Simulation summary

Calculations on MnSeS (P3̄m1) (2 + 2 superlattice) with HSE yield a magnetic moment per atom of 1.00 μ_B/atom.
Calculations on Sr₂BiBr (R3̄m) with PET-OMat-S (machine-learned potential) yield a C44 of 9.70 GPa, a max. Γ phonon freq. (computed cell) of 123.8 cm-1, a Poisson's ratio from the Hill-averaged bulk and shear moduli of 0.275, a polycrystalline longitudinal elastic wave velocity vl of 2.584 km/s, an aggregate shear-wave velocity VS of 1.440 km/s and a Debye temperature from elastic constants of 140.9 K.
With r²SCAN, we obtain for Mo2RuPtSi2 (P21/c) (2 + 2 superlattice) a D_calc of 10.63 g/cm3, a mean nearest-neighbour (NN) spacing of 2.417 angstrom, a lattice parameter a of 7.690 angstrom, a length of lattice vector b of 7.147 angstrom, a length of lattice vector c of 6.186 angstrom and a conventional unit-cell parameter β of 90.16 degrees.
Calculations on SrCaMgH₆ (P3m1) (1 + 1 superlattice) with r²SCAN yield a cell volume per atom of 11.2 Å^3/atom.